* Bi<sub>3</sub>SbSeTe<sub>5</sub> (space group Cm), ultrathin sheet, 2 layers: r²SCAN+D3(BJ) hole effective mass (harmonic mean over directions) 0.901 m_0
* HgZnSnSe4 (space group I-4): GLLB-SC hole effective mass (harmonic mean over directions) 0.261 m_0
* Cd<sub>2</sub>PbHg<sub>3</sub>S<sub>3</sub>Se<sub>3</sub> (space group P31m): WC (remark: doubtful) hole effective mass (harmonic mean over directions) 0.228 m_0
* TiSiO4 (space group Cmmm): PBE+U hole effective mass (harmonic mean over directions) 1.676 m_0
* ordered Sn<sub>0.5</sub>Si<sub>0.5</sub>O<sub>2</sub> (space group P2): DFT-PBEsol (remark: doubtful) hole effective mass (harmonic mean over directions) 5.107 m_0
* InGaAlAs<sub>3</sub> (space group Imm2): DFT-PBEsol hole effective mass (harmonic mean over directions) 0.091 m_0, Voigt–Reuss–Hill shear modulus 35.11 GPa, Hill-averaged Young's modulus 89.32 GPa, Poisson's ratio (Voigt–Reuss–Hill average) 0.272, Vickers hardness (empirical model) 5.302 GPa
* La<sub>3</sub>AgGeS<sub>7</sub> (space group P6<sub>3</sub>): DFT-PBEsol hole effective mass (harmonic mean over directions) 1.053 m_0
* MgZn<sub>2</sub>S<sub>2</sub>Se (space group P3m1): PBEsol+D3(BJ) hole effective mass (harmonic mean over directions) 0.338 m_0
* ordered InSe<sub>0.75</sub>S<sub>0.25</sub> (space group P2<sub>1</sub>): PBEsol+D3 (remark: doubtful: the gap is so narrow that the bands may be inverted) hole effective mass (harmonic mean over directions) 0.233 m_0
* Cu4I3Br (space group P-43m): PBEsol+U hole effective mass (harmonic mean over directions) 0.417 m_0
* AlInGa2O6 (space group R3): DFT-PBEsol (remark: doubtful) hole effective mass (harmonic mean over directions) 1.575 m_0
* GaAl<sub>2</sub>PSbAs (space group P1): DFT-PBEsol (remark: doubtful) hole effective mass (harmonic mean over directions) 0.207 m_0
* Al<sub>2</sub>Ga<sub>4</sub>Se<sub>3</sub>S<sub>3</sub> (space group Cm): r²SCAN+D3(BJ) hole effective mass (harmonic mean over directions) 0.482 m_0
* Ba3Mg2ZnB3O9F3 (space group R3, No. 146): DFT-PBE hole effective mass (harmonic mean over directions) 2.371 m_0, alloy formation enthalpy from the P-6 parent compounds BaZnBO<sub>3</sub>F and BaMgBO<sub>3</sub>F -1.851 meV atom⁻¹
* Ga<sub>6</sub>P<sub>2</sub>NAs<sub>3</sub> (space group P31m): DFT-r2SCAN (remark: doubtful: the gap is so narrow that the bands may be inverted) hole effective mass (harmonic mean over directions) 0.175 m_0
* Cd<sub>2</sub>Mg<sub>2</sub>S<sub>3</sub>Te (space group Pm): DFT-PBEsol hole effective mass (harmonic mean over directions) 0.453 m_0, Voigt–Reuss–Hill shear modulus 15.48 GPa, Hill-averaged Young's modulus 42.25 GPa, highest zone-center phonon frequency of the computed cell 363.9 cm-1, Poisson's ratio (Voigt–Reuss–Hill average) 0.364, longitudinal wave velocity of the polycrystalline aggregate 4.265 km/s